Computed values

MS-B86bl predicts that Al3 Ni2 Pt1 (space group Pmmm) has a density of states N(E) averaged over approximately EF ± 0.4 eV of 0.410 states/eV per atom.

SCAN predicts that Pb(Ga) in Ba2 Ga3 Mg6 (space group P31m) (substituted fraction x = 1/9) has a density of states N(E) averaged over approximately EF ± 0.4 eV of 0.611 states/eV per atom.

HSE06 predicts that As3 Cu1 Ge2 (space group Cm) has a density of states N(E) averaged over approximately EF ± 0.4 eV of 0.056 states/eV per atom.

r2SCAN-L predicts that As8 Cd1 La4 Zn1 (space group I-42m) has a density of states N(E) averaged over approximately EF ± 0.4 eV of 0.256 states/eV per atom.

OFR2 gives Al1 W5 (space group C2/m) a density of states N(E) averaged over approximately EF ± 0.4 eV of 0.528 states/eV per atom.

LDA gives SrCo2P4 (space group I4/mmm) a density of states N(E) averaged over approximately EF ± 0.4 eV of 0.548 states/eV per atom.

HSE06 predicts that Bi(Sn) (site 3 of 3) in Ru5 Sn7 (space group I4mm) (with 14.3% bismuth) (remark: doubtful: the average over energy may be far from the value at the Fermi level itself, and can even change the other way) has a density of states N(E) averaged over approximately EF ± 0.4 eV of 0.468 states/eV per atom.

PBEsol predicts that ScBiS2 (space group C2/c) has a density of states N(E) averaged over approximately EF ± 0.4 eV of 0.146 states/eV per atom.

r²SCAN gives Ge1 S2 Sc5 Se3 (space group Cm) a density of states N(E) averaged over approximately EF ± 0.4 eV of 0.231 states/eV per atom, a G_Hill of 53.20 GPa, an E_Hill of 129.5 GPa, an enthalpy of mixing ΔH_mix from the C2/m end members Sc5GeSe5 and Sc5GeS5 of 6.392 meV atom⁻¹, a Hill-averaged Poisson ratio of 0.217 and a speed of sound (longitudinal, polycrystalline) of 5.876 km/s.

r2SCAN+SOC predicts that Hf3 La4 (space group I4/mmm) has a density of states N(E) averaged over approximately EF ± 0.4 eV of 1.275 states/eV per atom.

PBEsol predicts that Hf substituting for Nb in NbW2Ge2Si4 (space group Fmm2) (1 in 4) has a density of states N(E) averaged over approximately EF ± 0.4 eV of 0.232 states/eV per atom.

HSE06 gives Pt(Cu) in Ag1 Cu2 Sc4 Zn1 (space group R-3m) (substituted fraction x = 1/8) a density of states N(E) averaged over approximately EF ± 0.4 eV of 0.569 states/eV per atom.